DFT results

With r²SCAN, we obtain for In4GaPSb4 (R3m, #160) a density of states within about 0.2 eV of the Fermi level of 0.070 states/eV per atom, a shear modulus (Hill average) of 22.34 GPa, a Young's modulus (Hill average) of 57.86 GPa, an elastic constant C11 of 76.53 GPa, an elastic constant C12 of 33.02 GPa and an elastic constant C13 of 27.84 GPa.